Crystal & Space group & Case & Functional & Result & experimental value \\
\hline
ZrIn3 & I4/mmm, tetragonal & - & r2SCAN & volumetric mass density 8.12 g/cm^3; formation energy ΔEcp relative to the most competing phases -4 meV per atom; cohesive energy Ec 3.55 eV/atom; D(EF) 0.28 per eV per atom & - \\
Sm2MnRhO6 & P21/c, monoclinic & - & HSE06 & volumetric mass density 7.92 g/cm^3; formation energy ΔEcp relative to the most competing phases 16 meV per atom & - \\
Sr2CaP4 & Fdd2, orthorhombic & - & r2SCAN & volumetric mass density 3.22 g/cm^3; formation energy ΔEcp relative to the most competing phases 15 meV per atom; cohesive energy Ec 3.89 eV/atom & - \\
Rh26Pd39C & R-3, rhombohedral & non-spin-polarized & r2SCAN & volumetric mass density 12.00 g/cm^3; cohesive energy Ec 4.64 eV/atom; D(EF) 1.78 per eV per atom & - \\
Mg27PoSe26 & Fm-3m, cubic & - & r2SCAN & volumetric mass density 4.31 g/cm^3; formation energy ΔEcp relative to the most competing phases 24 meV per atom; cohesive energy Ec 3.54 eV/atom & - \\
Hf5N2 & C2/c, monoclinic & - & r2SCAN & volumetric mass density 13.26 g/cm^3; formation energy ΔEcp relative to the most competing phases 24 meV per atom; cohesive energy Ec 7.07 eV/atom; D(EF) 0.56 per eV per atom & - \\
Y2Mo2C3 & C2/m, monoclinic & - & PBEsol & volumetric mass density 6.66 g/cm^3; formation energy ΔEcp relative to the most competing phases -59 meV per atom; D(EF) 0.23 per eV per atom & - \\
PdCuH & P4/nmm & - & r2SCAN & volumetric mass density 9.55 g/cm^3; formation energy ΔEcp relative to the most competing phases 63 meV per atom; cohesive energy Ec 3.47 eV/atom; D(EF) 0.23 per eV per atom & - \\
Nb3Ga & P42/n, tetragonal & - & r2SCAN & volumetric mass density 8.22 g/cm^3; formation energy ΔEcp relative to the most competing phases 82 meV per atom; cohesive energy Ec 5.73 eV/atom; D(EF) 0.84 per eV per atom & - \\
TiTcGa & P-3m1 & - & r2SCAN & volumetric mass density 8.07 g/cm^3; formation energy ΔEcp relative to the most competing phases 173 meV per atom; cohesive energy Ec 5.01 eV/atom; D(EF) 0.87 per eV per atom & - \\
YTa3N6 & P21/m, monoclinic & - & PBEsol & volumetric mass density 10.64 g/cm^3; formation energy ΔEcp relative to the most competing phases 60 meV per atom & - \\
TaCuGe24Si32P6 & P1, triclinic & - & r2SCAN & volumetric mass density 3.81 g/cm^3; formation energy ΔEcp relative to the most competing phases 119 meV per atom; cohesive energy Ec 4.24 eV/atom & - \\
Cs2SiS3 & C2/m, monoclinic & - & r2SCAN & volumetric mass density 3.20 g/cm^3; formation energy ΔEcp relative to the most competing phases -45 meV per atom; cohesive energy Ec 3.81 eV/atom & - \\
Cu6TaNbS8 & P-4m2 & - & r2SCAN & volumetric mass density 4.58 g/cm^3; formation energy ΔEcp relative to the most competing phases 0 meV per atom; cohesive energy Ec 4.56 eV/atom & - \\
sudburyite (palladium antimonide) & - & - & r2SCAN & volumetric mass density 9.17 g/cm^3; formation energy ΔEcp relative to the most competing phases -33 meV per atom; cohesive energy Ec 3.74 eV/atom; D(EF) 0.41 per eV per atom & density 9.37 g/cm³ (sudburyite) \\
spinel Y2CdSe4 & - & - & r2SCAN+rVV10 & volumetric mass density 5.05 g/cm^3; formation energy ΔEcp relative to the most competing phases 3 meV per atom; cohesive energy Ec 4.74 eV/atom & - \\
KCePd6Se8 & Pm-3, cubic & - & r2SCAN & volumetric mass density 6.89 g/cm^3; formation energy ΔEcp relative to the most competing phases 33 meV per atom; cohesive energy Ec 3.88 eV/atom; D(EF) 0.39 per eV per atom & - \\
AlSiCN & P3m1, trigonal & - & r2SCAN & volumetric mass density 3.25 g/cm^3; formation energy ΔEcp relative to the most competing phases 40 meV per atom; cohesive energy Ec 6.09 eV/atom & - \\
Zr2AlGe & Amm2 & - & r2SCAN & volumetric mass density 6.10 g/cm^3; formation energy ΔEcp relative to the most competing phases 13 meV per atom; cohesive energy Ec 5.49 eV/atom; D(EF) 0.46 per eV per atom & - \\
wurtzite ZnO & P63mc & - & r2SCAN & volumetric mass density 5.72 g/cm^3; formation energy ΔEcp relative to the most competing phases -971 meV per atom; cohesive energy Ec 3.79 eV/atom & density 5.67 g/cm³ (zincite), cohesive energy 728.18 kJ/mol (standard enthalpy of atomisation at 298 K) \\
ordered Mg0.5Hg0.5Te & I-42d, tetragonal & - & r2SCAN+rVV10 & volumetric mass density 5.86 g/cm^3; formation energy ΔEcp relative to the most competing phases 15 meV per atom; cohesive energy Ec 2.47 eV/atom & - \\
Ca23Ge4AsO32 & P1 & - & HSE06 & volumetric mass density 3.57 g/cm^3; formation energy ΔEcp relative to the most competing phases 122 meV per atom & - \\
spinel magnesium thiochromite & - & - & r2SCAN+rVV10 & volumetric mass density 3.26 g/cm^3; formation energy ΔEcp relative to the most competing phases -11 meV per atom; cohesive energy Ec 4.34 eV/atom & - \\
rock-salt yttrium phosphide & Fm-3m, cubic & - & r2SCAN & volumetric mass density 4.34 g/cm^3; cohesive energy Ec 5.62 eV/atom; D(EF) 0.073 per eV per atom & density 4.32 g/cm³ (X-ray), cohesive energy 1051 kJ/mol (heats of formation) \\
KIn5S7 & P21/m, monoclinic & - & r2SCAN & volumetric mass density 4.53 g/cm^3; formation energy ΔEcp relative to the most competing phases -15 meV per atom; cohesive energy Ec 3.47 eV/atom & - \\
Li2ZnSiS4 & Pna21, orthorhombic & - & r2SCAN & volumetric mass density 2.52 g/cm^3; formation energy ΔEcp relative to the most competing phases -26 meV per atom; cohesive energy Ec 3.82 eV/atom & - \\
LiPt3B & P-62m & - & r2SCAN & volumetric mass density 14.54 g/cm^3; formation energy ΔEcp relative to the most competing phases -63 meV per atom; cohesive energy Ec 5.52 eV/atom; D(EF) 0.32 per eV per atom & - \\
dinickel germanide & P63/mmc, hexagonal & - & r2SCAN & volumetric mass density 9.14 g/cm^3; formation energy ΔEcp relative to the most competing phases 33 meV per atom; cohesive energy Ec 4.62 eV/atom; D(EF) 0.60 per eV per atom & - \\
BaTeS3 & Pnma, orthorhombic & - & r2SCAN & volumetric mass density 4.12 g/cm^3; formation energy ΔEcp relative to the most competing phases -44 meV per atom; cohesive energy Ec 3.69 eV/atom & - \\
Y36Mo5SeO72 & P-1, triclinic & - & r2SCAN & volumetric mass density 5.33 g/cm^3; formation energy ΔEcp relative to the most competing phases 1 meV per atom; cohesive energy Ec 6.87 eV/atom & - \\
Y2NiGa & P21/m, monoclinic & - & r2SCAN+rVV10 & volumetric mass density 5.89 g/cm^3; formation energy ΔEcp relative to the most competing phases 42 meV per atom; cohesive energy Ec 4.68 eV/atom; D(EF) 0.67 per eV per atom & - \\
ThNiBN & P4/nmm, tetragonal & - & r2SCAN & volumetric mass density 10.39 g/cm^3; formation energy ΔEcp relative to the most competing phases -3 meV per atom; cohesive energy Ec 6.50 eV/atom; D(EF) 0.47 per eV per atom & - \\